First-principles data

- rhombohedral SiB2S3 in R-3m, no. 166: r2SCAN heat of formation -0.55 eV/atom
- monoclinic Ba2InSb3Te in Cm, no. 8: r2SCAN B0 34 GPa
- monoclinic Ba4YBi2TaO12 in P2/m, no. 10: an optimally tuned hybrid (PBE-based, with a spin-orbit correction) calculated Eg^dir − Eg (optimally tuned hybrid) 0.88 eV
- orthorhombic Li2CuVO4 in Pmn21, no. 31: HSE06 heat of formation -2.06 eV/atom
- BaFe2N2 in C2/c: r2SCAN maximum local magnetic moment 2.71 Bohr magnetons, μ_0M_s 0.00 T, E(lowest non-FM order) − E(FM) -390 meV per magnetic atom
- MgHf2N3 in Pnma: r2SCAN net magnetic moment μ 0.00 μ_B/atom
- Hf2ZrMoO in P4/mmm, (111) surface: PBEsol surface energy per unit area 2.23 J/m^2
- AlB2-type ZrB2, spin-orbit: if heavy: r2SCAN r2SCAN resistivity of a square wire of width 8 nm at 300 K, including any spin-orbit correction 29.1 μΩ-cm
- monoclinic SrPtH3 (22-1) in C2/c, no. 15: r2SCAN+rVV10 surface energy per unit area 0.59 J/m^2
- hexagonal W3B2C2 in P63/mmc, no. 194: r2SCAN shear modulus G 291 GPa, Young's modulus E 693 GPa
- rhombohedral ScAlCO in R-3m, no. 166, temperature: 300, bands: hse06, carriers: holes, doping: 19: perturbation theory (r2SCAN) electronic dielectric constant supplied to AMSET 7.8
- TaVO5 in Cc: r2SCAN+U, at 0 K, by one route spontaneous polarization Ps 5.8 μC/cm2
- hexagonal ordered NiSb0.5As0.5 in P-6m2, no. 187: r2SCAN net magnetic moment μ 0.00 μ_B/atom
- BaCu2O4 in Fmmm, temperature: 300: Boltzmann equation in PET-MAD, on a structure that the potential relaxed and DFT didn't direction-averaged lattice thermal conductivity at 300 K from the phonon BTE with a machine-learning interatomic potential 11.20 W m-1 K-1, phonon thermal conductivity in the direction of highest conductivity at 300 K from Boltzmann transport calculations with an ML potential 25.03 W m-1 K-1, κL along the lowest-κ direction at 300 K (MLIP, BTE) 3.82 W m-1 K-1, ratio of κL along the most conductive direction to that along the least conductive at 300 K (Boltzmann transport, ML interatomic potential) 6.55, Tr(κL)/3 of the isotope-pure crystal at 300 K from the phonon Boltzmann equation with an ML interatomic potential 11.35 W m-1 K-1, average phonon linewidth as a percentage of frequency at 300 K from a BTE calculation with a machine learning potential (MLP) 1.67 %
- orthorhombic Bi4Sb2O9 in Aem2, no. 39: r2SCAN+rVV10 crystal density 8.21 g/cm3, energy relative to competing phases 121 meV per atom, atomisation energy per atom 4.07 eV/atom
- rhombohedral ZnSiAs2 in R3m, no. 160: r2SCAN+rVV10 heat of formation -0.16 eV/atom [measured: ZnSiAs2 (I-42d): formation enthalpy -92.9 kJ/mol, or -0.241 eV/atom]